DFT results

NiCl2/SiCl4/H2 thermal ALD of NiSi (dosed in that order) on Ni/Si-terminated NiSi(111), doses: 10 Pa for 2 s then 100 Pa for 10 s then 100 Pa for 10 s, with 5 s purges
functional: a mean-field microkinetic model on optB88-vdW//rev-vdW-DF2 (worse than guessing on published processes)
remark: this model missed its lab check; growth from the precursor alone may be false; unlimited, CVD-like growth from an endless supply of gas, off the film's composition
net growth per cycle (GPC) of Ni at 400 °C: 2.4 atoms/nm²
net growth per cycle (GPC) of Si at 400 °C: 0.0097 atoms/nm²

thermal ALD of Ni2Si on Ni-terminated δ-Ni2Si(100) (axes b < a < c) from Ni(dmap)2, then Si3H8, doses: 10 Pa for 2 s then 100 Pa for 10 s, with 5 s purges, dmap: 1-dimethylamino-2-propoxide
functional: a mean-field microkinetic model on RPBE//rev-vdW-DF2 (worse than guessing on published processes)
remark: this model missed its lab check; growth from the precursor alone may be false; the model has no sink for the precursor's carbon, so any that stays limits growth; saturation is unsure, as dense layers rebuild the surface; no growth of Ni2Si, with solid C favoured; that may be false, as this functional puts deposition too far uphill; not yet steady
net growth per cycle (GPC) of Ni at 100 °C: 0.00 atoms/nm²
net growth per cycle (GPC) of Si at 100 °C: 0.0078 atoms/nm²
net growth per cycle (GPC) of Ni at 200 °C: 0.00 atoms/nm²
net growth per cycle (GPC) of Si at 200 °C: 0.0092 atoms/nm²
net growth per cycle (GPC) of Ni at 300 °C: 0.0095 atoms/nm²
net growth per cycle (GPC) of Si at 300 °C: 0.019 atoms/nm²

thermal ALD of NiSi2 on Si-terminated NiSi2(111) from Ni(CH2CHCH2)2, then SiH3CH3, doses: 10 Pa for 2 s then 100 Pa for 10 s, with 5 s purges
functional: a mean-field microkinetic model on r2SCAN+rVV10//rev-vdW-DF2 (worse than guessing on published processes)
remark: this model missed its lab check; growth from the precursor alone may be false; the model has no sink for the precursor's carbon, so any that stays limits growth; saturation is unsure, as dense layers rebuild the surface; unlimited, CVD-like growth from an endless supply of gas, off the film's composition, with solid C favoured
net growth per cycle (GPC) of Ni at 400 °C: 250 atoms/nm²
net growth per cycle (GPC) of Si at 400 °C: 42 atoms/nm²